DFT results

PET-OMat-S (machine-learned potential) gives Cd3Zn3S2Se4 (P3m1) an incompressibility of 52 GPa.
HSE gives AuPtRhLu (Pmmm) an incompressibility of 169 GPa.
PET-OMat-S (machine-learned potential) gives Cr7V (I4/mmm) an incompressibility of 216 GPa.
PET-OMat-S (machine-learned potential) gives Ir3Ru3Cr2 (Fmmm) an incompressibility of 257 GPa.
HSE predicts that Al2Zn3Y (P6/mmm) has an incompressibility of 70 GPa.
PET-OMat-S (machine-learned potential) predicts that Pb4SnSeTe4 (C2/m) has an incompressibility of 39 GPa.
MACE-MPA-0 (machine-learned potential) gives Y2SnTe4 (C2/m) an incompressibility of 31 GPa.
MACE-MPA-0 (machine-learned potential) gives SiCO4 (P1) an incompressibility of 61 GPa.
MACE-MPA-0 (machine-learned potential) predicts that Si3GeSn2 (P3m1) has an incompressibility of 67 GPa.
GGA-PBEsol gives Sc4As3S (Cmmm) an incompressibility of 96 GPa.
PET-MAD-S 1.6 (machine-learned potential) gives Sn3GeSi2 (P-1) an incompressibility of 56 GPa.
GGA-PBEsol predicts that Ge3TiO8 (Pmmm) has an incompressibility of 227 GPa.
GGA-PBEsol gives NiVTi2 (P4/mmm) an incompressibility of 163 GPa.
PET-OMat-S (machine-learned potential) gives W3MoC2Si2 (P3m1) an incompressibility of 233 GPa.
SevenNet-l3i5 (machine-learned potential) predicts that Pd5Fe (P-62m) has an incompressibility of 169 GPa.
MACE-MPA-0 (machine-learned potential) gives TaLuN2O (Fmm2) an incompressibility of 135 GPa.
PET-OMAD-S (machine-learned potential) predicts that Sr3NF3 (Pm-3m) has an incompressibility of 66 GPa.
GGA-PBEsol predicts that GaCuBeSe3 (Cm) has an incompressibility of 73 GPa.
GGA-PBEsol gives Ti6Cd2Cu (Fmmm) an incompressibility of 109 GPa.
GGA-PBEsol predicts that AlIn5As2Sb4 (P3m1) has an incompressibility of 47 GPa.
SOGGA11 gives SnMg4SiO8 (F-43m) an incompressibility of 136 GPa.
MACE-MPA-0 (machine-learned potential) predicts that Sr2BaO3 (Cmcm) has an incompressibility of 70 GPa.
rigid-ion Morse (force field) predicts that Sn2TiSrBa2O9 (P-3m1) has an incompressibility of 157 GPa.
r²SCAN predicts that Al5NbTi2 (I4/mmm) has an incompressibility of 128 GPa.